Relaxed structures from a DFT study of an adatom of Pt on free-standing monolayer 1T-ZrS2

They can include metastable forms and reference structures, such as a clean host or a free molecule. Learned potentials proposed many of the starting structures, and made any amorphous part.

A slab (PtS72Zr36, charge +1, net moment 1 μB), relaxed in r2SCAN+rVV10:
109
Lattice="22.0701 0 0 -11.035 19.1132 0 0 0 19" pbc="T T F"
S 9.196 1.054 7.913
S 7.343 4.236 7.906
S 11.049 4.236 7.905
S 5.5 7.43 7.906
S 9.196 7.435 7.879
S 12.893 7.43 7.905
S -3.677 10.618 7.924
S 0 10.618 7.924
S 3.671 10.625 7.912
S 7.353 10.639 7.905
S 11.04 10.639 7.905
S 14.723 10.626 7.913
S -5.519 13.809 7.925
S -1.839 13.806 7.908
S 1.842 13.808 7.924
S -3.681 16.993 7.925
S 0.003 16.992 7.924
S 5.501 1.051 7.959
S 12.892 1.05 7.957
S 3.637 4.225 7.986
S 14.757 4.224 7.986
S -1.838 7.42 8.003
S 1.82 7.426 7.958
S 16.574 7.427 7.957
S 5.516 13.827 7.957
S 12.877 13.828 7.959
S 9.196 13.855 7.986
S -7.369 17 8.005
S 3.692 16.999 8.003
S 1.817 1.034 8.108
S 16.577 1.033 8.108
S -0.038 4.244 8.107
S 18.431 4.244 8.108
S 7.342 17.028 8.108
S 11.051 17.028 8.108
S 20.231 1.063 8.497
Zr 9.198 3.196 9.342
Zr 7.363 6.376 9.323
Zr 11.031 6.376 9.322
Zr 5.526 9.555 9.342
Zr 9.197 9.553 9.322
Zr 12.868 9.554 9.342
Zr 7.38 0.002 9.371
Zr 11.013 0.003 9.371
Zr 5.533 3.198 9.389
Zr 12.862 3.198 9.385
Zr 3.695 6.38 9.387
Zr 14.699 6.378 9.384
Zr -5.529 9.578 9.371
Zr -1.839 9.584 9.367
Zr 1.852 9.579 9.37
Zr -7.346 12.724 9.371
Zr -3.672 12.747 9.353
Zr -0.006 12.747 9.352
Zr 3.668 12.725 9.37
Zr 7.359 12.727 9.386
Zr 11.034 12.727 9.387
Zr -5.496 15.916 9.371
Zr -1.839 15.923 9.352
Zr 1.817 15.917 9.368
Zr 1.863 3.201 9.51
Zr 16.535 3.197 9.512
Zr -3.716 6.448 9.462
Zr 0.039 6.45 9.462
Zr -9.149 15.86 9.462
Zr 5.471 15.86 9.462
Zr 9.197 15.905 9.51
Zr -7.271 19.11 9.464
Zr 3.594 19.11 9.461
Zr -1.836 3.423 9.641
Zr -10.83 18.999 9.641
Zr 7.153 18.997 9.642
S 7.381 2.129 10.802
S 11.012 2.129 10.801
S 5.544 5.327 10.804
S 9.197 5.32 10.768
S 12.849 5.326 10.803
S 3.693 8.516 10.802
S 7.365 8.493 10.769
S 11.028 8.492 10.768
S 14.699 8.515 10.801
S -5.507 11.688 10.81
S -1.838 11.701 10.805
S 1.83 11.688 10.809
S 5.509 11.661 10.801
S 9.196 11.652 10.803
S 12.883 11.661 10.802
S -3.661 14.858 10.806
S -0.016 14.858 10.805
S -1.838 18.042 10.81
S 3.751 2.131 10.885
S 14.64 2.13 10.884
S 1.88 5.372 10.884
S 16.512 5.373 10.884
S -3.686 8.562 10.851
S 0.009 8.562 10.851
S -7.304 14.828 10.853
S 3.626 14.828 10.851
S 7.325 14.802 10.884
S 11.067 14.803 10.884
S -5.456 18.029 10.853
S 1.779 18.028 10.851
S -1.838 5.47 11.005
S -9.058 17.974 11.006
S 5.38 17.973 11.006
Pt 20.233 1.063 11.121
S 0.187 2.235 11.115
S 18.207 2.232 11.117
S 9.195 17.838 11.115

A slab (PtS72Zr36, charge +2), relaxed in HSE06:
109
Lattice="22.0655 0 0 -11.0328 19.1093 0 0 0 19" pbc="T T F"
S 0.218 4.344 7.728
S 18.171 4.352 7.715
S 20.231 0.969 7.871
S 5.524 1.057 7.932
S 9.191 1.071 7.92
S 12.861 1.057 7.917
S 3.787 4.337 7.934
S 14.6 4.341 7.916
S 1.831 1.087 7.979
S 16.56 1.085 7.961
S 7.388 4.316 7.962
S 10.995 4.317 7.955
S 1.866 7.459 8.036
S 16.524 7.464 8.029
S -1.84 13.752 8.046
S -3.692 16.941 7.981
S 0.011 16.94 7.974
S -7.401 16.955 8.038
S 3.724 16.951 8.025
S -1.837 7.364 8.088
S 5.55 7.501 8.059
S 9.192 7.505 8.082
S 12.836 7.505 8.052
S -3.685 10.588 8.087
S 0.008 10.586 8.087
S 3.685 10.616 8.118
S 14.703 10.62 8.119
S 9.195 13.685 8.081
S -5.53 13.773 8.071
S 1.852 13.771 8.065
S 7.368 10.649 8.166
S 11.019 10.651 8.166
S 5.55 13.796 8.153
S 12.84 13.799 8.159
S 7.434 17.082 8.237
S 10.957 17.086 8.247
Zr -1.842 3.358 8.521
Zr 2.011 3.219 9.305
Zr 12.792 3.194 9.343
Zr 16.376 3.22 9.283
Zr -3.658 19.096 9.346
Zr -0.019 19.096 9.338
Zr 5.596 3.194 9.359
Zr 9.194 3.188 9.376
Zr 0.112 6.387 9.423
Zr 18.275 6.388 9.417
Zr 9.194 15.668 9.374
Zr -1.839 15.914 9.422
Zr -7.298 19.101 9.398
Zr 3.621 19.101 9.38
Zr 18.325 0.189 9.535
Zr 3.743 6.395 9.466
Zr 7.381 6.387 9.487
Zr 11.007 6.388 9.481
Zr 14.645 6.395 9.453
Zr -1.838 9.528 9.485
Zr -5.535 9.587 9.541
Zr 1.857 9.586 9.541
Zr -3.667 12.732 9.508
Zr -0.01 12.732 9.505
Zr -7.349 12.774 9.534
Zr 3.672 12.773 9.528
Zr -5.514 15.917 9.461
Zr 1.837 15.917 9.45
Zr 5.537 15.971 9.547
Zr 0.064 0.191 9.55
Zr 5.514 9.547 9.56
Zr 12.874 9.548 9.558
Zr 9.194 9.56 9.612
Zr -9.215 15.972 9.559
Zr 7.296 12.681 9.657
Zr 11.092 12.681 9.66
S -1.839 4.811 10.599
S 7.375 2.111 10.801
S 11.02 2.111 10.792
S 3.746 2.157 10.785
S 14.645 2.157 10.765
S 1.871 5.297 10.829
S 16.513 5.294 10.815
S -5.492 18.082 10.838
S -1.835 18.065 10.807
S 1.819 18.083 10.825
S 5.536 5.277 10.869
S 9.196 5.273 10.882
S 12.854 5.274 10.857
S -3.674 8.4 10.91
S -0.004 8.402 10.912
S -1.837 11.642 10.931
S -7.337 14.897 10.949
S -3.668 14.881 10.892
S -0.005 14.882 10.887
S 3.661 14.9 10.94
S -9.143 18.122 10.907
S 5.466 18.124 10.891
S 17.922 2.205 11.044
Pt 20.231 2.393 11.034
S 3.677 8.469 10.958
S 7.345 8.463 10.985
S 11.044 8.461 10.983
S 14.71 8.465 10.952
S -5.5 11.676 10.963
S 1.824 11.678 10.96
S 5.474 11.679 11.027
S 12.913 11.676 11.029
S 7.411 14.91 10.972
S 10.973 14.909 10.977
S 0.472 2.197 11.071
S 9.193 11.674 11.052
S 20.222 0.05 11.285

A slab (PtS72Zr36, charge +2, net moment 2 μB), relaxed in HSE06:
109
Lattice="22.0655 0 0 -11.0328 19.1093 0 0 0 19" pbc="T T F"
S 1.827 1.061 7.797
S 5.515 1.079 7.825
S 9.194 1.08 7.82
S 12.875 1.08 7.823
S 16.563 1.062 7.795
S 20.229 1.062 7.8
S -0.005 4.235 7.794
S 18.396 4.236 7.795
S 3.713 4.265 7.8
S 14.677 4.267 7.801
S -1.838 7.42 7.802
S 1.854 7.42 7.819
S 16.535 7.421 7.823
S -3.681 10.612 7.794
S 0.004 10.611 7.791
S 3.694 10.608 7.814
S 14.696 10.609 7.82
S -5.523 13.802 7.797
S -1.839 13.802 7.789
S 1.846 13.802 7.791
S 5.535 13.795 7.819
S 9.196 13.762 7.8
S 12.856 13.796 7.826
S -7.365 16.993 7.808
S -3.681 16.993 7.797
S 0.004 16.993 7.794
S 3.689 16.993 7.802
S 7.364 16.998 7.795
S 11.028 16.998 7.798
S 7.355 4.256 7.855
S 11.034 4.257 7.855
S 5.526 7.426 7.852
S 9.195 7.432 7.873
S 12.864 7.427 7.855
S 7.366 10.612 7.852
S 11.025 10.613 7.855
Zr 1.937 3.242 9.149
Zr 16.453 3.241 9.148
Zr 9.195 15.812 9.149
Zr -1.837 3.24 9.165
Zr -3.683 6.404 9.241
Zr 0.007 6.404 9.239
Zr -5.512 9.569 9.231
Zr -1.838 9.567 9.22
Zr 1.836 9.569 9.226
Zr -7.34 12.736 9.233
Zr -3.671 12.743 9.223
Zr -0.004 12.743 9.22
Zr 3.665 12.736 9.226
Zr -9.167 15.902 9.246
Zr -5.505 15.919 9.226
Zr -1.838 15.919 9.224
Zr 1.829 15.919 9.22
Zr 5.492 15.903 9.24
Zr -10.983 19.082 9.166
Zr -7.322 19.099 9.246
Zr -3.666 19.1 9.233
Zr -0.009 19.1 9.231
Zr 3.646 19.099 9.241
Zr 7.309 19.082 9.164
Zr 5.558 3.18 9.298
Zr 9.195 3.19 9.275
Zr 12.832 3.18 9.297
Zr 3.694 6.408 9.294
Zr 7.363 6.374 9.31
Zr 11.027 6.374 9.31
Zr 14.696 6.408 9.298
Zr 9.195 9.547 9.31
Zr 5.521 9.553 9.271
Zr 12.869 9.553 9.275
Zr 7.331 12.707 9.294
Zr 11.059 12.707 9.299
S 3.645 2.132 10.662
S 7.358 2.104 10.705
S 11.032 2.103 10.704
S 14.745 2.13 10.66
S -1.837 5.276 10.659
S 1.829 5.278 10.659
S 5.506 5.304 10.718
S 9.195 5.296 10.73
S 12.884 5.302 10.719
S 16.562 5.277 10.66
S -3.67 8.491 10.668
S -0.004 8.491 10.665
S 3.661 8.506 10.699
S 7.344 8.5 10.728
S 11.044 8.5 10.73
S 14.729 8.505 10.704
S -5.508 11.682 10.666
S -1.837 11.677 10.655
S 1.834 11.682 10.66
S 5.498 11.687 10.699
S 9.194 11.691 10.718
S 12.891 11.687 10.705
S -7.353 14.869 10.673
S -3.676 14.863 10.658
S 0.003 14.863 10.655
S 3.678 14.869 10.666
S 7.378 14.889 10.659
S 11.01 14.889 10.662
S -5.52 18.045 10.672
S -1.837 18.041 10.666
S 1.845 18.044 10.668
S -9.223 18.066 10.663
S 5.547 18.065 10.659
S 0.095 2.181 10.805
S 18.294 2.178 10.804
S 9.193 17.939 10.805
Pt 20.228 1.062 11.211

A slab (PtS72Zr36, charge +2), relaxed in HSE06:
109
Lattice="22.0655 0 0 -11.0328 19.1093 0 0 0 19" pbc="T T F"
S 20.202 1.074 7.615
S 1.902 1.115 7.736
S 0.103 4.286 7.736
S 7.372 16.876 7.743
S 11.017 16.902 7.74
S -1.835 7.426 7.839
S -3.691 10.604 7.848
S -5.522 13.785 7.841
S -1.833 13.798 7.841
S -7.338 16.975 7.792
S -3.665 16.998 7.84
S 3.686 16.986 7.846
S 5.552 1.107 7.873
S 9.204 1.102 7.908
S 12.871 1.101 7.903
S 16.557 1.147 7.877
S 18.316 4.196 7.874
S 3.729 4.279 7.903
S 14.636 4.289 7.946
S 1.896 7.428 7.901
S 16.513 7.414 7.899
S 0.024 10.606 7.856
S 3.72 10.594 7.923
S 14.679 10.589 7.908
S 9.191 13.741 7.91
S 12.848 13.748 7.877
S 1.862 13.787 7.86
S 5.55 13.755 7.909
S 0.006 17.003 7.852
S 7.358 4.275 7.983
S 11.013 4.276 7.988
S 5.537 7.425 7.997
S 9.188 7.437 8.033
S 12.836 7.436 7.988
S 7.373 10.605 8.001
S 11.009 10.602 7.987
Zr -1.719 3.276 8.974
Zr 7.337 18.96 8.979
Zr -11.006 19.094 8.951
Zr 1.954 3.221 9.216
Zr 9.221 15.807 9.223
Zr -9.161 15.92 9.227
Zr -7.335 19.083 9.224
Zr 16.425 3.257 9.316
Zr -3.675 6.4 9.281
Zr 0.024 6.43 9.281
Zr -5.516 9.566 9.305
Zr -1.842 9.571 9.258
Zr 1.845 9.572 9.315
Zr -7.341 12.741 9.294
Zr -3.673 12.74 9.273
Zr -0.005 12.743 9.275
Zr 3.666 12.726 9.32
Zr -5.499 15.915 9.252
Zr -1.837 15.921 9.275
Zr 1.823 15.919 9.265
Zr 5.477 15.874 9.29
Zr -3.671 19.097 9.292
Zr -0.009 19.104 9.308
Zr 3.653 19.092 9.288
Zr 5.561 3.168 9.393
Zr 9.193 3.185 9.401
Zr 12.82 3.189 9.409
Zr 3.699 6.4 9.426
Zr 14.682 6.412 9.407
Zr 5.528 9.548 9.42
Zr 12.871 9.556 9.403
Zr 7.34 12.706 9.434
Zr 11.071 12.709 9.399
Zr 7.36 6.37 9.467
Zr 11.017 6.379 9.468
Zr 9.196 9.551 9.471
S -0.091 1.998 10.621
S -1.806 5.21 10.607
S -9.254 18.084 10.564
S 5.619 18.069 10.613
S 9.258 18.192 10.625
S 3.617 2.09 10.708
S 1.796 5.246 10.724
S -3.653 8.479 10.718
S -0.017 8.482 10.723
S -5.499 11.685 10.726
S -1.837 11.671 10.704
S 1.823 11.685 10.742
S -7.359 14.89 10.691
S -3.68 14.864 10.699
S 0.005 14.864 10.706
S 3.679 14.882 10.73
S 7.389 14.931 10.732
S 11.033 14.933 10.715
S -5.543 18.039 10.689
S -1.838 18.03 10.726
S 1.862 18.035 10.723
S 7.344 2.077 10.802
S 11.025 2.082 10.812
S 14.704 2.083 10.772
S 5.492 5.279 10.848
S 16.583 5.337 10.769
S 3.643 8.505 10.821
S 14.744 8.521 10.811
S 5.488 11.7 10.825
S 12.908 11.71 10.806
S 9.189 5.283 10.878
S 12.885 5.301 10.851
S 7.339 8.502 10.885
S 11.054 8.509 10.88
S 9.207 11.712 10.854
Pt 19.705 1.366 10.994
S 17.899 2.409 11.385

A slab (PtS72Zr36, charge +1, net moment 1 μB), relaxed in HSE06:
109
Lattice="22.0655 0 0 -11.0328 19.1093 0 0 0 19" pbc="T T F"
S 1.815 1.048 7.813
S 5.509 1.064 7.778
S 9.195 1.059 7.758
S 12.887 1.056 7.779
S 16.58 1.056 7.828
S 20.219 1.065 7.841
S -0.022 4.226 7.84
S 3.666 4.245 7.793
S 11.03 4.249 7.758
S 18.407 4.223 7.825
S 7.341 4.251 7.772
S 14.704 4.251 7.766
S -1.831 7.413 7.811
S 1.832 7.417 7.817
S 5.499 7.431 7.797
S 9.182 7.441 7.775
S 12.868 7.435 7.76
S 16.56 7.422 7.778
S -3.666 10.61 7.774
S 0.005 10.61 7.792
S 3.677 10.618 7.801
S 7.349 10.635 7.802
S 11.022 10.628 7.779
S 14.712 10.618 7.762
S -5.511 13.801 7.768
S -1.829 13.796 7.775
S 1.849 13.801 7.795
S 5.527 13.816 7.824
S 9.19 13.812 7.802
S 12.865 13.806 7.785
S -7.361 16.988 7.786
S -3.675 16.98 7.766
S 0.012 16.979 7.775
S 3.699 16.988 7.817
S 7.361 17.014 7.847
S 11.032 17.012 7.817
Zr 14.688 -0.002 9.242
Zr 1.889 3.198 9.196
Zr 5.537 3.175 9.228
Zr 9.191 3.187 9.185
Zr 12.843 3.185 9.209
Zr 16.484 3.222 9.187
Zr -3.687 6.39 9.239
Zr 7.357 6.37 9.216
Zr 11.025 6.374 9.195
Zr 14.696 6.395 9.21
Zr -5.516 9.564 9.193
Zr -1.839 9.559 9.22
Zr 1.837 9.561 9.229
Zr 5.519 9.553 9.227
Zr 9.194 9.553 9.221
Zr 12.868 9.556 9.19
Zr -7.344 12.739 9.196
Zr -3.673 12.74 9.203
Zr -0.001 12.741 9.22
Zr 3.672 12.739 9.232
Zr 11.053 12.726 9.238
Zr -9.178 15.913 9.226
Zr -5.508 15.92 9.203
Zr -1.837 15.92 9.203
Zr 1.835 15.923 9.223
Zr 9.208 15.874 9.203
Zr -7.338 19.102 9.221
Zr -3.672 19.101 9.191
Zr -0.008 19.105 9.192
Zr -1.843 3.214 9.256
Zr 0.005 6.384 9.265
Zr 3.684 6.386 9.259
Zr 7.344 12.726 9.268
Zr 5.507 15.914 9.274
Zr -11.013 19.098 9.271
Zr 7.328 19.098 9.26
S 3.693 2.122 10.65
S 7.368 2.115 10.635
S 11.021 2.123 10.629
S 14.685 2.141 10.645
S 9.197 5.303 10.63
S 12.862 5.314 10.629
S 16.523 5.322 10.645
S 11.039 8.492 10.634
S 14.707 8.503 10.632
S -5.515 11.676 10.632
S -1.842 11.679 10.648
S 12.887 11.67 10.642
S -7.344 14.856 10.643
S -3.674 14.861 10.636
S -0.004 14.865 10.649
S -5.504 18.044 10.64
S -1.838 18.049 10.63
S -1.851 5.305 10.693
S 1.845 5.288 10.672
S 5.526 5.302 10.656
S -3.687 8.501 10.653
S -0.004 8.5 10.673
S 3.677 8.498 10.671
S 7.357 8.49 10.652
S 1.835 11.679 10.662
S 5.51 11.673 10.676
S 9.204 11.672 10.664
S 3.668 14.862 10.678
S 7.377 14.868 10.68
S 11.043 14.852 10.657
S -9.178 18.041 10.677
S 1.826 18.053 10.655
S 5.513 18.062 10.699
S 0.111 2.134 10.784
S 9.241 17.951 10.788
S 18.196 2.235 10.863
Pt 20.128 1.123 11.242

A slab (PtS72Zr36), relaxed in HSE06:
109
Lattice="22.0655 0 0 -11.0328 19.1093 0 0 0 19" pbc="T T F"
S 9.187 1.059 7.741
S 12.884 1.058 7.744
S 11.035 4.25 7.74
S 0.004 16.977 7.742
S 5.496 1.057 7.78
S 16.572 1.055 7.786
S 0 4.235 7.826
S 3.658 4.241 7.795
S 7.344 4.248 7.756
S 14.725 4.247 7.759
S 18.409 4.24 7.799
S -1.833 7.425 7.79
S 1.833 7.425 7.788
S 5.505 7.435 7.771
S 9.191 7.442 7.759
S 12.877 7.441 7.759
S 16.562 7.434 7.773
S -3.676 10.616 7.776
S 0 10.609 7.77
S 3.678 10.618 7.775
S 7.356 10.634 7.786
S 11.033 10.636 7.789
S 14.711 10.632 7.785
S -5.529 13.805 7.798
S -1.844 13.793 7.759
S 1.846 13.796 7.763
S 5.531 13.809 7.805
S 12.868 13.841 7.849
S -7.394 16.969 7.842
S -3.695 16.978 7.766
S 3.701 16.977 7.776
S 1.804 1.047 7.854
S 20.263 1.045 7.857
S 9.199 13.842 7.85
S 7.394 16.969 7.85
S 11.034 16.988 7.874
Zr 3.682 0.001 9.218
Zr 11.034 0.002 9.163
Zr 18.389 0.001 9.225
Zr 5.516 3.188 9.212
Zr 9.195 3.186 9.171
Zr 12.873 3.185 9.172
Zr 16.551 3.187 9.216
Zr -3.677 6.372 9.221
Zr 0.001 6.369 9.236
Zr 3.678 6.372 9.218
Zr 7.357 6.37 9.187
Zr 11.034 6.37 9.178
Zr 14.71 6.369 9.19
Zr -5.514 9.554 9.208
Zr -1.837 9.555 9.211
Zr 1.839 9.556 9.21
Zr 5.516 9.553 9.207
Zr 9.192 9.555 9.214
Zr 12.875 9.554 9.212
Zr -3.677 12.74 9.207
Zr 0.001 12.739 9.192
Zr 3.679 12.741 9.208
Zr 7.356 12.734 9.247
Zr 11.034 12.738 9.226
Zr 14.711 12.734 9.245
Zr -5.51 15.928 9.232
Zr -1.836 15.924 9.18
Zr 1.838 15.924 9.187
Zr 5.513 15.928 9.248
Zr -3.674 19.107 9.194
Zr 3.677 19.107 9.201
Zr 1.846 3.187 9.263
Zr 20.222 3.187 9.265
Zr -9.192 15.924 9.35
Zr 0.002 0.001 9.354
Zr 9.196 15.924 9.351
S 7.371 2.125 10.62
S 11.033 2.122 10.601
S 14.696 2.126 10.625
S 5.528 5.314 10.637
S 9.199 5.304 10.611
S 12.868 5.304 10.613
S 16.539 5.315 10.641
S -3.677 8.498 10.647
S 3.679 8.498 10.646
S 7.352 8.483 10.635
S 11.034 8.479 10.631
S 14.714 8.484 10.635
S -1.832 11.682 10.636
S 1.833 11.681 10.636
S -3.657 14.863 10.639
S -0.001 14.866 10.619
S 3.657 14.861 10.648
S -1.825 18.048 10.609
S 1.825 18.049 10.614
S -5.479 18.055 10.648
S 3.707 2.142 10.665
S 18.362 2.143 10.67
S 0.002 2.15 10.728
S -1.844 5.325 10.675
S 1.847 5.325 10.673
S 0.001 8.504 10.652
S 9.186 11.648 10.664
S 12.883 11.648 10.662
S -5.502 11.669 10.653
S 5.504 11.668 10.655
S -7.322 14.849 10.709
S 7.329 14.848 10.715
S 5.483 18.057 10.658
S 11.034 14.703 10.811
S -9.049 18.128 10.808
S 9.057 18.126 10.811
Pt 11.04 16.988 11.26

A slab (PtS72Zr36), relaxed in HSE06:
109
Lattice="22.0655 0 0 -11.0328 19.1093 0 0 0 19" pbc="T T F"
S 9.178 7.401 7.73
S 12.874 7.401 7.713
S 16.569 7.407 7.749
S -3.661 10.611 7.716
S -0.004 10.623 7.74
S 3.669 10.624 7.731
S 7.346 10.606 7.706
S 11.026 10.593 7.685
S 14.719 10.597 7.682
S -5.506 13.809 7.695
S -1.831 13.823 7.726
S 1.839 13.835 7.746
S 5.511 13.835 7.746
S 9.179 13.784 7.704
S 12.872 13.776 7.681
S 11.004 16.859 7.664
S -3.673 17.012 7.748
S 12.898 1.046 7.809
S 5.47 1.081 7.837
S 9.186 1.058 7.784
S 7.316 4.222 7.806
S 11.027 4.218 7.762
S 14.721 4.222 7.779
S -1.818 7.406 7.802
S 1.819 7.409 7.808
S 5.506 7.416 7.765
S -7.359 17.028 7.758
S 0.013 17.001 7.773
S 3.692 17.02 7.812
S 16.628 1.028 7.915
S 20.182 1.151 7.934
S 3.622 4.238 7.928
S 7.362 17.075 7.872
S 1.793 1.182 7.955
S 18.503 4.187 7.963
S -0.03 4.158 8.05
Zr 11.044 18.934 8.981
Zr -5.503 9.537 9.142
Zr 9.196 9.539 9.136
Zr 12.876 9.534 9.112
Zr -3.672 12.742 9.139
Zr 7.33 12.705 9.145
Zr 11.042 12.7 9.131
Zr 14.726 12.705 9.104
Zr -5.512 15.92 9.138
Zr 7.351 0.003 9.212
Zr 11.043 0.001 9.222
Zr 9.198 3.183 9.209
Zr 12.881 3.177 9.219
Zr 16.567 3.196 9.225
Zr 18.387 6.342 9.24
Zr 3.687 6.407 9.25
Zr 7.36 6.369 9.206
Zr 11.036 6.359 9.16
Zr 14.716 6.366 9.179
Zr -1.849 9.562 9.188
Zr 1.832 9.575 9.173
Zr 5.509 9.556 9.157
Zr 0 12.75 9.162
Zr 3.671 12.758 9.157
Zr 9.15 15.827 9.16
Zr -1.834 15.931 9.185
Zr 1.846 15.94 9.222
Zr 12.898 15.851 9.152
Zr 5.521 15.951 9.221
Zr 14.743 0.022 9.289
Zr 5.524 3.188 9.304
Zr -0.02 6.403 9.29
Zr -7.366 19.094 9.295
Zr 18.479 0.047 9.489
Zr 1.862 3.283 9.499
Zr -1.764 3.153 9.673
S 12.882 11.659 10.549
S 11.025 2.126 10.649
S 9.206 5.319 10.624
S 12.863 5.327 10.615
S -3.697 8.548 10.62
S 7.362 8.514 10.596
S 11.039 8.499 10.568
S 14.701 8.512 10.576
S 3.687 8.558 10.632
S -5.523 11.684 10.56
S -1.847 11.703 10.595
S 1.837 11.7 10.6
S 5.515 11.68 10.591
S 9.198 11.659 10.563
S -7.349 14.825 10.567
S 3.677 14.846 10.634
S 7.359 14.802 10.618
S 11.047 14.799 10.572
S -3.691 14.855 10.586
S -0.011 14.859 10.62
S -9.249 17.965 10.584
S -5.513 18.003 10.647
S -1.849 18.038 10.637
S 7.377 2.108 10.677
S 14.682 2.146 10.685
S 5.54 5.344 10.683
S 16.513 5.345 10.659
S 0 8.564 10.654
S 1.82 18.041 10.673
S 5.493 18.008 10.743
S 3.723 2.081 10.773
S -1.877 5.477 10.795
S 1.879 5.47 10.777
S 9.189 17.826 10.781
S 18.23 2.176 10.871
Pt 21.086 0.824 11.156
S 0.105 2.788 11.336

A slab (PtS72Zr36, charge -1, net moment 1 μB), relaxed in r2SCAN+rVV10:
109
Lattice="22.0701 0 0 -11.035 19.1132 0 0 0 19" pbc="T T F"
S 5.499 1.046 7.816
S 9.195 1.048 7.795
S 12.892 1.047 7.812
S 3.651 4.231 7.822
S 7.349 4.236 7.776
S 11.043 4.236 7.776
S 14.74 4.233 7.823
S 1.816 7.424 7.813
S 5.504 7.431 7.774
S 9.197 7.433 7.751
S 12.889 7.432 7.778
S 16.575 7.426 7.816
S -3.673 10.617 7.818
S -0.006 10.617 7.814
S 3.667 10.625 7.791
S 7.352 10.631 7.774
S 11.043 10.632 7.778
S 14.726 10.626 7.798
S -5.516 13.809 7.819
S -1.84 13.804 7.811
S 1.837 13.811 7.812
S 5.515 13.827 7.81
S 9.197 13.835 7.821
S 12.879 13.825 7.816
S -3.683 16.985 7.817
S 0.004 16.985 7.814
S 3.69 16.996 7.847
S 1.809 1.048 7.894
S 16.583 1.05 7.888
S 20.231 1.062 7.892
S -0.026 4.229 7.891
S 18.42 4.228 7.891
S -1.839 7.419 7.853
S -7.367 16.997 7.854
S 7.362 17.022 7.887
S 11.033 17.024 7.891
Zr 11.037 0.006 9.248
Zr 5.512 3.187 9.242
Zr 9.197 3.189 9.214
Zr 12.882 3.187 9.241
Zr 3.677 6.365 9.24
Zr 7.355 6.37 9.197
Zr 11.038 6.37 9.199
Zr 14.717 6.363 9.244
Zr 1.844 9.553 9.247
Zr 5.52 9.555 9.21
Zr 9.196 9.559 9.197
Zr 12.873 9.554 9.216
Zr 3.684 12.741 9.244
Zr 7.359 12.747 9.241
Zr 11.032 12.746 9.246
Zr 3.683 0.006 9.308
Zr 7.357 0.006 9.25
Zr 14.712 0.003 9.297
Zr 1.826 3.179 9.301
Zr 16.567 3.176 9.302
Zr 0.007 6.373 9.306
Zr 18.388 6.371 9.302
Zr -1.84 9.554 9.264
Zr 16.549 9.552 9.254
Zr -3.679 12.741 9.257
Zr 0.002 12.74 9.252
Zr 14.709 12.74 9.254
Zr -5.52 15.929 9.267
Zr -1.84 15.931 9.255
Zr 1.84 15.929 9.263
Zr 5.519 15.926 9.297
Zr 9.196 15.938 9.298
Zr 12.873 15.923 9.298
Zr -1.837 3.193 9.378
Zr -11.026 19.109 9.385
Zr 7.354 19.109 9.376
S 9.196 5.316 10.644
S 7.362 8.492 10.642
S 11.029 8.491 10.645
S 3.72 2.13 10.723
S 7.371 2.132 10.676
S 11.022 2.131 10.675
S 14.673 2.127 10.72
S 1.865 5.343 10.722
S 5.533 5.319 10.673
S 12.858 5.318 10.675
S 16.529 5.342 10.722
S -3.683 8.514 10.715
S 0.007 8.515 10.713
S 3.693 8.504 10.673
S 14.7 8.502 10.678
S -5.518 11.68 10.698
S -1.837 11.686 10.7
S 1.842 11.679 10.691
S 5.517 11.665 10.672
S 9.195 11.662 10.674
S 12.874 11.665 10.679
S 7.341 14.829 10.718
S 11.051 14.829 10.721
S -7.343 14.852 10.715
S -3.672 14.864 10.701
S -0.003 14.863 10.698
S 3.666 14.851 10.709
S -5.497 18.047 10.716
S 1.821 18.047 10.711
S -1.838 18.054 10.695
S -1.839 5.335 10.782
S -9.172 18.036 10.783
S 5.494 18.037 10.777
S 0.151 2.211 10.893
S 18.243 2.209 10.889
S 9.193 17.879 10.888
Pt 20.231 1.063 11.249
